compound	space group	theory	result
CaCu3Ge4O12	Im-3	r2SCAN + spin-orbit coupling	spin magnetisation 0.19 T
rhombohedral Hf3Fe8Ge	R3m, no. 160	r²SCAN	rigidity modulus 78.5 GPa; Young's modulus E 202 GPa; Poisson ratio 0.29; D_calc 10.4 g/cm^3; bulk modulus 158 GPa; elastic anisotropy (universal index) 0.19
monoclinic (N2H6)Br2·2H2O	P2_1/c, no. 14	r2SCAN+rVV10	Bader volume averaged over N sites 12.5 Å³; Bader volume averaged over H sites 2.2 Å³; Bader volume averaged over O sites 17.9 Å³; Bader volume averaged over Br sites 40.1 Å³
monoclinic BiCrSe3	P2_1/m, no. 11	r2SCAN+rVV10	mean local plus induced spin moment per Cr atom 3 μ_B